DFT results

We ran HSE06 on r2SCAN geometries on a Zn atom (bonded to 3 O; 3.94 Å from the defect) at an O vacancy holding one H (charge +1; as H on metal; the missing O was bonded to 1 In and 3 Zn; nearest metals Zn at 1.8 Å, In at 2.1 Å, Zn at 2.5 Å, Zn at 2.6 Å and Zn at 2.9 Å) in amorphous In-Zn oxide (In:Zn = 1:3) (remark: such values missed their lab check; a learned potential made the glass) and found that its ⁶⁷Zn quadrupolar coupling constant C_Q is 48.7 MHz.
When a carbon–nitrogen defect pair (CO–NO) in polar orthorhombic HfO2 [Pca21, #29] (charge +3, at a 3-fold site of O, C1 symmetry, local vibrational mode: the 2nd highest of 2) is calculated with r2SCAN (remark: the structure may be metastable in r2SCAN), the fraction of the mode's kinetic energy localized on the defect's N atom is 0.46, the fraction of the mode's kinetic energy localized on the defect's C atom is 0.34 and the normalized kinetic energy distribution (KED) weight in the mode for a neighboring O atom 1.45 Å away from the defect's C is 0.10.
When the reaction 1/2 [RuCl2(CO)3]2(g) + 7 AlH3(N(CH3)3)(g) → RuAl6(s) + AlHCl2(g) + 7 N(CH3)3(g) + 3 CO(g) + 10 H2(g) is calculated with RPBE//rev-vdW-DF2 (remark: this method missed its lab check, putting depositions too far uphill), the ΔE_elec of reaction is -2.64 eV, the free energy of reaction, ΔG_r, at 200 °C and a partial pressure of 1 bar for each gas is -11.44 eV, the free energy of reaction, ΔG_r, at 300 °C and a partial pressure of 1 bar for each gas is -13.13 eV and the free energy of reaction, ΔG_r, at 400 °C and a partial pressure of 1 bar for each gas is -14.83 eV.
When t-phase Hf0.5Zr0.5O2 (space group P42/nmc) with 6.25 cation% Ca and 12.5 cation% Ta (fully relaxed, single Hf13Zr13Ta4Ca2O64 SQS) is calculated with PBEsol (remark: not checked against measurements; the tetragonal cell is distorted, and is tetragonal only on average), the average ion-clamped dielectric constant ε_∞ is 5.27.